First-principles data

Compound; Case; Method; Remark; Binding energy (positive if bound) relative to 2 free F atoms (Fermi level at the CBM of orthorhombic HfO2) [eV]
(V_O + 2F) defect near the interface of orthorhombic HfO2(100) on an amorphous SiO2 layer; offset 0.7 Å from interface no. 1 toward the interior of the orthorhombic HfO2; HISS; "one site in one model; not checked against measurements"; 12.48